We ran HISS on H_i near the HfO2/GaAs(110) interface (0.0 Å into the GaAs from interface 2, the lower (110) face of GaAs against HfO2, bonded to 1 H at charge +1, bonded to 1 Hf at charge -1) (remark: one site in one model; shallow levels aren't counted; the defect moves or rebonds away from this site) and found that its thermodynamically stable charge state for EF at the GaAs valence band maximum is 1 e and its stable charge state for the Fermi level at the GaAs conduction band minimum is -1 e.
When interstitial O close to the interface of Al2O3 on the Ga-terminated (001) surface of GaAs (1.0 Å into the amorphous Al2O3 from interface 2, the lower cation-terminated (001) face of GaAs against Al2O3, bonded to 1 Al + 2 Ga at charge +2, bonded to 1 Al + 2 Ga at charge -2) is calculated with r2SCAN meta-GGA (remark: one site in one model; shallow levels aren't counted; includes a wider rearrangement of the stack; the defect moves or rebonds away from this site), the thermodynamically stable charge state for EF at the GaAs valence band maximum is 0.00 e and the stable charge state for the Fermi level at the GaAs conduction band minimum is -2 e.